Task: estimate the DFT-PBEsol result for niobium diphosphide (NbP2) [C2/m].
Answer: PBEsol temperature derivative of pressure at constant volume and 300 K 2.54 MPa/K

Task: estimate the DFT-PBEsol result for Tl3Pb [Pm-3m].
Answer: PBEsol temperature derivative of pressure at constant volume and 300 K 3.31 MPa/K and adiabatic temperature rise per unit pressure at 300 K (PBEsol) 16.8 K/GPa

Q: What does DFT-PBEsol give for LaOsSi3 [I4mm]?
A: The PBEsol temperature derivative of pressure at constant volume and 300 K is 3.09 MPa/K.

Task: estimate the DFT-PBEsol result for LaCr2B6 [Immm].
Answer: PBEsol temperature derivative of pressure at constant volume and 300 K 3.98 MPa/K

Task: estimate the DFT-PBEsol result for FeSi-type ZrSb.
Answer: PBEsol temperature derivative of pressure at constant volume and 300 K 3.00 MPa/K

Q: What does DFT-PBEsol give for AlSiS4 [C2/m]?
A: The PBEsol temperature derivative of pressure at constant volume and 300 K is 0.67 MPa/K.

Task: estimate the DFT-PBEsol result for ThAlGeSi [Cmcm].
Answer: PBEsol temperature derivative of pressure at constant volume and 300 K 4.28 MPa/K

Task: estimate the DFT-PBEsol result for LaRu2P2 [I4/mmm].
Answer: PBEsol temperature derivative of pressure at constant volume and 300 K 1.84 MPa/K

Q: What does DFT-PBEsol give for LiSi2P3 [Imm2]?
A: The PBEsol temperature derivative of pressure at constant volume and 300 K is 0.86 MPa/K.

Task: estimate the DFT-PBEsol result for KBaOs4P4 [Cmmm].
Answer: PBEsol temperature derivative of pressure at constant volume and 300 K 2.22 MPa/K and magnitude of (∂P/∂T)_V at 300 K from PBEsol 2.22 MPa/K

Q: What does DFT-PBEsol give for ScRu2Al [Fm-3m]?
A: The PBEsol temperature derivative of pressure at constant volume and 300 K is 5.00 MPa/K.

Task: estimate the DFT-PBEsol result for half-Heusler NbIrSn.
Answer: PBEsol temperature derivative of pressure at constant volume and 300 K 3.31 MPa/K and absolute value of the average CLTE at 300 K, calculated with PBEsol 5.9 ppm/°C